DFT results

With HSE06 at r²SCAN's lattice, we obtain for the C–C complex (C_N–C_Si) in beta-silicon nitride (charge +1, C1 symmetry, local vibrational mode: the 2nd highest of 4, in a phonon gap) (remark: its lab check passed, but had no case like this; the structure may be metastable in r2SCAN) a harmonic mode frequency ω (84-site supercell, Brillouin zone sampled at one point) of 827 cm^-1.

Calculations on the ligand dissociation step Ru(acac)(CO)2(ad) → acac(ad) + Ru(CO)2(ad) on the (0001) facet of Ru (acac: acetylacetonate) with r²SCAN+rVV10//rev-vdW-DF2 (remark: the same calculation in rev-vdW-DF2 missed its lab check) yield a reaction barrier measured from the adsorbed reactant of 0.85 eV.

Calculations on an O atom (bonded to 2 In and 1 Ga; 3.85 Å from the defect) at interstitial H (charge -1; as H on metal; nearest metals Zn at 1.7 Å, In at 1.8 Å, Ga at 3.0 Å, Zn at 3.0 Å and Ga at 3.5 Å) in amorphous InGaZnO4 cooled from the melt at 270 K/ps with LAK on r²SCAN geometries (remark: such values missed their lab check; a learned potential made the glass; usually not the lowest form at this charge) yield a ¹⁷O quadrupolar coupling constant C_Q of 5.09 MHz.

Calculations on a Zn atom (bonded to 4 O; to 5 O without the defect; 3.46 Å from the defect) at an O vacancy holding two H (charge +2; as one H on metal and a hydroxyl; the missing O was bonded to 1 In, 1 Ga and 2 Zn; nearest metals Ga at 1.8 Å, Zn at 2.1 Å, In at 2.5 Å, Zn at 2.9 Å and Zn at 3.5 Å) in amorphous mixed oxide of indium, gallium and zinc in the atomic proportions 4:2:3 with LAK on r²SCAN geometries (remark: such values missed their lab check; a learned potential made the glass) yield a ⁶⁷Zn quadrupole coupling C_Q (eQV_zz/h) of 11.6 MHz.